{"compound": "Pb6HgZnSe8", "space_group": "#10", "method": "GGA-PBE", "lattice constant a [Å]": 7.611, "lattice constant b [Å]": 4.429, "lattice constant c [Å]": 14.43, "density [g/cm³]": 7.534, "mean distance to the nearest neighbour [Å]": 2.772, "β of the conventional cell [°]": 104.0}
{"compound": "InGa3Al2Sb6", "space_group": "#8", "method": "GGA-PBEsol", "lattice constant a [Å]": 22.76, "lattice constant b [Å]": 4.387, "lattice constant c [Å]": 7.593, "density [g/cm³]": 5.149, "mean distance to the nearest neighbour [Å]": 2.662, "β of the conventional cell [°]": 109.4}